When La8P4Se3 (space group C2/m) is calculated with r²SCAN, the elastic shear modulus is 38 GPa and the Young's modulus E is 96 GPa. When the (110) surface of B2 YMg (space group Pm-3m) is calculated with r²SCAN, the work function is 3.65 eV. We ran B3LYP on tetragonal ordered Sn0.0625Si0.9375S2 (space group I-4, No. 82) and found that its calculated E_gap is 4.08 eV. In the lab, CaGeO3 (P-1) shows a density of 3.75 g/cm³ (wollastonite type). We ran r²SCAN on CaGeO3 wollastonite (space group P-1) and found that its crystal density is 3.69 g/cm^3, its E_hull (compound itself excluded from the hull) is 12 meV per atom and its atomization energy per atom is 5.42 eV atom⁻¹. When Cu7Cr8SbO32 (space group P-1) is calculated with r²SCAN+U, the compression modulus is 56 GPa. We ran r²SCAN on trigonal Zr3Co8In (space group P3m1, No. 156) and found that its crystal density is 8.54 g/cm^3, its E_hull (compound itself excluded from the hull) is 53 meV per atom, its atomization energy per atom is 4.96 eV atom⁻¹ and its DOS at the Fermi level is 0.96 per eV per atom. We ran r²SCAN+rVV10 on tetragonal ordered Mg0.5Hg0.5SnP2 (space group I-4, No. 82) and found that its crystal density is 4.88 g/cm^3, its E_hull (compound itself excluded from the hull) is 43 meV per atom and its atomization energy per atom is 3.16 eV atom⁻¹. We ran r²SCAN on CuPt-ordered GaAs0.5P0.5 (space group R3m, No. 160) and found that its compression modulus is 80 GPa. As measured, SrSe (Fm-3m) has a formation enthalpy of -385.8 kJ/mol (298 K). When rock-salt SrSe (space group Fm-3m, No. 225) is calculated with HSE, the formation energy is -2.26 eV atom⁻¹. When double perovskite Sr2EuSbO6 is calculated with HSE, the calculated minimum direct band gap is 3.68 eV. We ran r²SCAN on orthorhombic ZrNiIr (space group Imma, No. 74) and found that its formation energy is -0.67 eV atom⁻¹. When monoclinic LiNi3AlO5 (space group Cm, No. 8) is calculated with r²SCAN+U, the formation energy is -1.91 eV atom⁻¹.